Calculated properties

## SrZnSi (space group P-6m2)
DFT (PBEsol) results
heat of formation: -0.44 eV atom⁻¹

## SeO3 (space group P-421c), at 2 GPa
rev-vdW-DF2 results
remark: doubtful
direction-averaged hole mass mh (harmonic mean): 6.466 m_0

## GdBi2O4Cl (space group P4/mmm), -1% biaxial strain in the (001) plane
hybrid DFT (HSE06) results
remark: without LO-TO splitting
ω_max(Γ): 560 cm-1

## Cs3RbRhO4 (space group Cm), +5.4% shear strain between [010] and [100]
M08-HX results
net spin moment: 0.33 μB per atom

## ZrPtS4 (space group P-1)
DFT (LDA) results
remark: doubtful: it includes the strain energy of another functional's geometry
ΔE relative to the P2/m configuration: -42.23 meV atom⁻¹

## Pd2Pt4Ge3 (space group Amm2)
DFT (r2SCAN) results
maximum first-shell bond length around germanium: 2.836 angstrom

## Mg6GeO8 (space group Fm-3m)
DFT (PBEsol) results
volume per atom: 9.9 Å3/atom

## C4H7N3S2 (space group P21/c)
HSE06+D3 results
average distance from the S site to its first coordination shell: 1.682 angstrom